HISS predicts that Co5Pd3 (space group P3m1) (remark: doubtful: the run may have ended in a false, metastable or unconverged electronic or spin state) has a DOS near E_F (about ±0.2 eV) of 0.318 states/eV per atom, a degree of spin polarisation around E_F of -40.36 % and a largest local spin magnetic moment μ_spin of 2.220 μ_B.

r2SCAN gives TaNbPd (space group P4/nmm) a DOS near E_F (about ±0.2 eV) of 0.733 states/eV per atom.

HSE12s predicts that Nb2MoRu (space group P4/mmm) has a DOS near E_F (about ±0.4 eV) of 0.317 states/eV per atom.

r2SCAN gives neutral antisite copper on the sulfur sublattice (CuS) in Cs2Cu2SSe (space group Amm2) (36-atom supercell) (remark: doubtful) a computed widest gap in the density of states around E_F of 0.796 eV.

PBEsol gives MnFe3B4 (space group Pc) a net magnetization of 0.75 μ_B/atom.

HSE06 gives neutral antisite vanadium on the phosphorus sublattice (9-fold site) in VNiP (space group P-62m) (27-atom supercell) a DOS near E_F (about ±0.4 eV) of 0.493 states/eV per atom.

PET-OMAD-S (machine-learned potential) predicts that a neutral Si vacancy (next to 2 C) in Si2C (space group I-4m2) (54-atom cell, Si-rich) has an E_f of 0.41 eV.

r2SCAN gives Ge substituting for Si (site 4 of 4) in ZrTiPd2Si4 (space group Pm) (25% Ge) a DOS near E_F (about ±0.4 eV) of 0.413 states/eV per atom.

PBEsol gives the neutral tellurium vacancy (VTe) (site 3 of 3) in MgZn5S3Te3 (space group P3m1) (36-atom supercell) a computed ε(lowest unoccupied) − ε(highest occupied) of 0.143 eV.

r2SCAN0 gives Zr8PdPt7Sn2Ge2Si4 (space group Cm) a V/N of 19.5 Å^3/atom.

r2SCAN predicts that the CdZn2Se3 (10-10) surface (space group P31m) (film 6.1 angstroms in thickness) has a surface energy per unit area of 0.37 J m⁻².

r2SCAN gives a neutral Pt-on-Sn antisite in Pt2GeSn (space group Pmmn) (32-atom cell) a mean outward NN displacement Δr around the defect of 0.014 angstrom and a max. displacement of host atoms of 0.086 angstrom.

HSE06 predicts that CoNi4Cu3 (space group P3m1) has a DOS near E_F (about ±0.4 eV) of 0.290 states/eV per atom, a degree of spin polarisation around E_F of -20.41 % and a largest local spin magnetic moment μ_spin of 2.118 μ_B.

PBEsol gives a neutral Ag vacancy (6-fold site) in Ag7In6 (space group R-3m) (26-atom cell) (remark: doubtful) a DOS near E_F (about ±0.4 eV) of 0.358 states/eV per atom.

r2SCAN+SOC predicts that the (100) surface of Pd4Au3Sn2 (space group C2/m) (8.4 Å film) has a WF of 4.62 eV.

HSE06 predicts that the RuCo2Ni (11-20) surface (space group P-6m2) (film 6.4 angstroms in thickness) (remark: doubtful: the run may have ended in a false, metastable or unconverged electronic or spin state) has a WF of 4.32 eV.